| formula | symmetry | functional | remark | result |
|---|---|---|---|---|
| Ba2Ir3O8 | C2/m | EV93 | doubtful: the average over energy may be far from the value at the Fermi level itself, and can even change the other way | density of states within about 0.4 eV of the Fermi level 0.471 states/eV per atom |
| C12H12Cl4N2Pt | #2 | PBEsol | - | electron effective mass 0.89 electron masses |